{"formula": "Hf3Nb3B4", "sg": "Amm2", "xc": "hybrid DFT (HSE06)", "ΔEf [eV atom⁻¹]": -0.61}
{"formula": "Cu2NiIn", "sg": "Cmcm", "xc": "DFT-PBEsol", "ΔEf [eV atom⁻¹]": -0.07}
{"formula": "BaZn2Sb2", "sg": "P-3m1", "xc": "optB88-vdW", "remark": "doubtful: it includes the strain energy of another functional's geometry", "ΔEf [eV atom⁻¹]": -0.49}
{"formula": "WNbTaSi₆", "sg": "Fmm2, orthorhombic", "xc": "DFT-PBEsol", "ΔEf [eV atom⁻¹]": -0.51}
{"formula": "Al₈PtIrFe₆", "sg": "I4/mmm, tetragonal", "xc": "BEEF-vdW", "remark": "doubtful: it includes the strain energy of another functional's geometry", "ΔEf [eV atom⁻¹]": -0.50}
{"formula": "Ga₄CuCo₅", "sg": "P4/mmm, tetragonal", "xc": "hybrid DFT (HSE06)", "remark": "doubtful: it includes the strain energy of another functional's geometry", "ΔEf [eV atom⁻¹]": -0.06}
{"formula": "Ag₂La₂O₅", "sg": "C2/m, monoclinic", "xc": "DFT (r2SCAN)", "ΔEf [eV atom⁻¹]": -2.11}
{"formula": "V2GaC", "sg": "R3m", "xc": "TM", "remark": "doubtful: it includes the strain energy of another functional's geometry", "ΔEf [eV atom⁻¹]": -0.61}
{"formula": "BiSr₈Sb₃O₂", "sg": "Amm2, orthorhombic", "xc": "DFT (r2SCAN)", "ΔEf [eV atom⁻¹]": -1.80}
{"formula": "BiIn₂NiPd", "sg": "P3m1, trigonal", "xc": "DFT (r2SCAN)", "ΔEf [eV atom⁻¹]": -0.17}
{"formula": "Hf2N2Se", "sg": "Immm", "xc": "r2SCAN+D3(BJ)", "remark": "doubtful: it includes the strain energy of another functional's geometry", "ΔEf [eV atom⁻¹]": -1.88}
{"formula": "Ti3WCu2", "sg": "P4/mmm", "xc": "hybrid DFT (HSE06)", "ΔEf [eV atom⁻¹]": 0.03}
{"formula": "Ba₄PBr₅", "sg": "Immm, orthorhombic", "xc": "DFT-PBEsol", "ΔEf [eV atom⁻¹]": -2.06}
{"formula": "YO₂", "sg": "C2/m, monoclinic", "xc": "DFT (r2SCAN)", "ΔEf [eV atom⁻¹]": -3.24}
{"formula": "Be₂MgTe₃", "sg": "Cc, monoclinic", "xc": "DFT (r2SCAN)", "ΔEf [eV atom⁻¹]": -0.62}
{"formula": "PtIr₅Sc₆", "sg": "Cmmm, orthorhombic", "xc": "DFT (r2SCAN)", "ΔEf [eV atom⁻¹]": -1.16}
{"formula": "GaCuV₂", "sg": "P2₁/m, monoclinic", "xc": "vdW-DF2", "ΔEf [eV atom⁻¹]": 0.00}
{"formula": "LaRuIrGa2", "sg": "I-4m2", "xc": "DFT-PBEsol", "ΔEf [eV atom⁻¹]": -0.58}
{"formula": "Si₂SO₃", "sg": "C2, monoclinic", "xc": "AM05", "remark": "doubtful: it includes the strain energy of another functional's geometry", "ΔEf [eV atom⁻¹]": -2.18}
{"formula": "Ca2SiO4", "sg": "C2/c", "experimental value": "Ca2SiO4 (phase not stated): formation enthalpy = -538.5 kcal/mol (298 K)", "xc": "DFT-PBEsol", "ΔEf [eV atom⁻¹]": -3.10}
{"formula": "Zr₃S₂Te₄", "sg": "P3m1, trigonal", "xc": "DFT (LDA)", "ΔEf [eV atom⁻¹]": -1.15}
{"formula": "Tl₂MgSiTe₄", "sg": "I4̄2m, tetragonal", "xc": "DFT (r2SCAN)", "ΔEf [eV atom⁻¹]": -0.49}
{"formula": "SnRb₂BrCl₅", "sg": "I4mm, tetragonal", "xc": "DFT-PBEsol", "ΔEf [eV atom⁻¹]": -1.53}
{"formula": "NiTaHfSi₂", "sg": "C2/m, monoclinic", "xc": "DFT (r2SCAN)", "ΔEf [eV atom⁻¹]": -0.78}